{"formula": "ZrO2 (polar orthorhombic, No. 29) doped with Sc and V on 9.38% and 9.38% of the cation sites respectively", "case": "cell relaxed to zero stress, single Zr26Sc3V3O64 SQS, lowest-energy polarization inversion path found with no imposed uniformity, 32 f.u.", "xc": "r²SCAN+rVV10", "remark": "not checked against measurements", "switching barrier [meV per formula unit]": 7.0}
{"formula": "rock-salt lead selenide", "sg": "No. 225", "case": "interstitial Ta (Ta_{i})", "xc": "hybrid DFT (HSE06)", "remark": "a lower state may be missing; an unsure finite-size correction; this method missed its lab check on levels", "zero phonon line (hole capture at charge +4) [eV]": 0.54, "relaxation energy (hole capture at charge +4) [eV]": 0.12, "mean phonon energy (hole capture at charge +4) [meV]": 18, "lower bound on the Huang Rhys factor (hole capture at charge +4)": 6.4, "classical barrier to nonradiative capture (hole capture at charge +4) [eV]": 0.39, "emission peak if radiative (hole capture at charge +4) [eV]": 0.43}
{"formula": "Ga2O3 (amorphous)", "case": "Ga atom (with a share of the trapped electrons; neighbours O at 1.90, 1.94 and 1.96 Å; nearest metal Ga at 2.45 Å; 2.54 Å from the defect) at interstitial H (charge -1; as a hydroxyl; nearest metals Ga at 2.4 Å, Ga at 2.5 Å, Ga at 2.7 Å, Ga at 2.9 Å and Ga at 3.2 Å)", "xc": "DFT (r2SCAN)", "remark": "not checked against measurements; a learned potential made the glass; metals trap two of the electrons; includes a lasting rearrangement of the glass; without the cell's charged background, about 0.2 eV higher per unit of positive charge; with the core hole its sign may differ", "initial-state Ga 1s binding-energy shift (relative to its element's mean in the defect-free film) [eV]": -0.10, "initial-state Ga 1s binding-energy shift (relative to the same atom without the defect) [eV]": -0.12}
{"formula": "zinc-blende cadmium telluride", "case": "W atom occupying a Cd lattice site (WCd), ground-state structure at each charge state q", "xc": "DD-r²SCAN", "remark": "not checked against measurements", "relaxation volume (charge 0) [Å³]": -6.3, "slope of the formation energy with tensile biaxial strain in the (001) plane (charge 0, minimum over orientations) [meV/%]": -49, "slope of the formation energy with tensile biaxial strain in the (001) plane (charge 0, maximum over orientations) [meV/%]": 41, "slope of the formation energy with tensile strain under uniaxial stress along [110] (charge 0, minimum over orientations) [meV/%]": -25, "slope of the formation energy with tensile strain under uniaxial stress along [110] (charge 0, maximum over orientations) [meV/%]": 20}
{"formula": "BAs", "sg": "F-43m", "case": "under a constant hydrostatic pressure of 4 GPa, in tension along [111], other stresses relaxed, stress and strain counted from the hydrostatic state", "xc": "DFT (r2SCAN)", "shortest B-As distance (among the unstrained crystal's neighbours, at the highest stress) [Å]": 2.07, "longest B-As distance (among the unstrained crystal's neighbours, at the highest stress) [Å]": 2.38}
{"formula": "zinc-blende gallium arsenide", "sg": "No. 216", "case": "Zn–vacancy complex (ZnGa–VAs), charge +2, atom: Ga with 3 As at 2.39 to 2.40 Å, 3.0 Å from the defect", "xc": "HSE06 ΔSCF on r²SCAN geometries", "remark": "such values missed their lab check, which had only other elements; one k-point can split like atoms by about 0.3 eV", "core-level Ga 2p binding-energy shift (relative to the perfect crystal) [eV]": 1.09}
{"formula": "AlCl2I on the (101) face of Al/Cu-terminated θ-CuAl2", "xc": "detailed balance with unit sticking on optB88-vdW//rev-vdW-DF2", "remark": "the same calculation in rev-vdW-DF2 missed its lab check on binding energies", "log10 of the desorption rate constant in s⁻¹ (200 °C)": -0.9, "log10 of the desorption rate constant in s⁻¹ (300 °C)": 2.1, "log10 of the desorption rate constant in s⁻¹ (400 °C)": 4.2}
{"formula": "hydrogen-terminated silicon (100)-(2×1) with one hydrogen atom at each end of every dimer", "case": "band of the antisymmetric Si-C stretch of CH3 bonded to Si (mixed with the rock of CH3 bonded to Si; one mode per cell) at the reacting site after the step Si-H* + SiMe3Cl → Si-SiMe3* + HCl, 1.2 nm² surface cell", "xc": "r²SCAN+rVV10", "remark": "the product may have lower forms", "mean length of the stretching bonds [Å]": 1.875, "Cartesian force constant between the bond's two atoms (along the bond) [eV/Å²]": 14.0, "share of the named motion in the band [%]": 54}
{"formula": "gaseous Ta(CH2SiMe3)Cl4", "case": "name: tetrachloro(trimethylsilylmethyl)tantalum", "xc": "ωB97M-V without VV10//ωB97X-D3(BJ)", "dipole moment [D]": 2.41}
{"formula": "ditungsten carbide", "sg": "No. 162", "case": "vacancy-assisted Mn migration, W-site substitutional–vacancy pair, vacancy also on the W site", "xc": "PBEsol on r²SCAN geometries", "remark": "not checked against measurements", "solute-vacancy binding energy (positive if they attract) [eV]": 0.17}
{"formula": "wurtzite ZnO", "sg": "P63mc", "case": "interstitial Fe, charge +3, 5 unpaired electrons, no free-carrier scattering, 1e20 defects/cm³", "xc": "r²SCAN + T-matrix and Boltzmann transport", "remark": "this method missed its lab check on dopants that give free carriers; the defect's scattering is probably a little low; leaves out scattering by the defect's spin or reorientation", "mean phonon-defect scattering rate (1.5 THz) [ns⁻¹]": 64, "mean phonon-defect scattering rate (2 THz) [ns⁻¹]": 130, "mean phonon-defect scattering rate (3 THz) [ns⁻¹]": 120, "mean phonon-defect scattering rate (4 THz) [ns⁻¹]": 140}
{"formula": "ZnF2(110) with a single ZnF2 unit added", "case": "ligand transfer F* + BCl3 → Cl* + BFCl2, which hands Cl to the added Zn atom (originally bonded to 5 F), 1.65 nm² supercell", "xc": "RPBE//r²SCAN+rVV10", "remark": "not checked against measurements", "adsorption energy before reaction (negative if bound) [eV]": -0.41, "reaction energy (from the separated reactants to the adsorbed products, before desorption) [eV]": -0.87, "reaction energy (from the separated reactants to the separated products, in the surface's lowest form found) [eV]": -0.87}
{"formula": "monocation [Zr(C2H4NO2)(OH)2(H2O)3]⁺ in water solution", "case": "pentagonal bipyramidal, singlet, ligand bound by 1 amine N and 1 carboxyl O; ligand, in any protonation state: glycinate", "xc": "ωB97M-V/SMD//B3LYP-D4 with no outer waters", "intrinsic atomic orbital charge on Zr [e]": 1.71, "intrinsic atomic orbital charge on the glycinate ligand [e]": -0.40, "mean intrinsic atomic orbital charge per hydroxide ligand [e]": -0.44, "mean intrinsic atomic orbital charge per water ligand [e]": 0.19, "intrinsic atomic orbital charge on the most positive H [e]": 0.442}
{"formula": "Na on free-standing pristine graphene under +4% biaxial strain (tensile)", "case": "initial adsorption site, periodic layer of 72 atoms per supercell", "xc": "r²SCAN+rVV10", "work function (on the atom's side) [eV]": 2.97}
{"formula": "InAlP2 in the P-4m2 structure with 6.25% substitution of Al by Mg (6.8×10²⁰ cm⁻³)", "case": "ordered alloy, neutral dopants in a periodic supercell, undoped r2SCAN lattice parameters, without SOC", "xc": "DFT (r2SCAN)", "remark": "the same calculation in HSE06 missed its lab check", "optical effective mass along c (undoped host with as many holes in rigid bands) [m_e]": 0.747, "optical effective mass perpendicular to c (undoped host with as many holes in rigid bands) [m_e]": 0.625}
{"formula": "dissociation step *Hf(NH)I4 → *HfI4 + *NH on the (100) facet of HfN terminated by both Hf and N", "xc": "harmonic transition-state theory on rev-vdW-DF2", "remark": "this method missed its lab check on barriers; the saddle has no imaginary mode on a rigid slab", "log10 of the forward rate constant in s⁻¹ (200 °C)": -8.8, "log10 of the forward rate constant in s⁻¹ (300 °C)": -5.1, "log10 of the forward rate constant in s⁻¹ (400 °C)": -2.5, "log10 of the backward rate constant in s⁻¹ (300 °C, per site at unit coverages)": 1.9}